Simulation summary

PtAu3 (Pmm2), Pd substituting for Au (site 1 of 3), 1 in 24 / r2SCAN / energy of substitution -0.30 eV
InAl₄P₃Sb₂ (R3m, #160), cadmium substitutional on indium, 1 in 4 / PET-OMAD-S (machine-learned potential) / energy of substitution 0.44 eV
Sr2InSbO6 (C2/m), N substituting for O (3-fold site), 1 in 18 / SevenNet-0 (machine-learned potential) / energy of substitution 4.90 eV
NbMoS₃Se (P1, #1), antimony substitutional on selenium, 1 in 6 / r²SCAN+D3(BJ) / energy of substitution 1.71 eV
Hf₃Si₂ (P4/mbm, #127), cadmium substitutional on hafnium (6-fold site), 1 in 18 / PBEsol / energy of substitution 2.99 eV
MgCuSb (Cmc21), Se substituting for Sb, 1 in 8 / PET-MAD-S 1.6 (machine-learned potential) / energy of substitution -0.34 eV
Ni7Si (Fm-3m), In substituting for Si, 1 in 4 / r2SCAN (remark: doubtful) / energy of substitution 1.77 eV
Pt2B (P63/mmc), Ta substituting for Pt, 1 in 16 / SOGGA11 / energy of substitution -0.67 eV
Pt2Si (I4/mmm), Co substituting for Pt, 1 in 16 / rev-vdW-DF2 (remark: doubtful: it includes the strain energy of another functional's geometry) / energy of substitution 0.58 eV
Ta₂NbWSi₈ (P2/m, #10), hafnium substitutional on tantalum (site 2 of 2), 1 in 8 / r²SCAN+D3(BJ)+SOC (remark: doubtful: it includes the strain energy of another functional's geometry) / energy of substitution 0.50 eV
CaTl₂O₄ (Cmcm, #63), germanium substitutional on thallium, 1 in 12 / BEEF-vdW (remark: doubtful: it includes the strain energy of another functional's geometry) / energy of substitution -2.36 eV
Cu3NiTe4 (P-43m), Br substituting for Te, 1 in 16 / PBEsol / energy of substitution -0.62 eV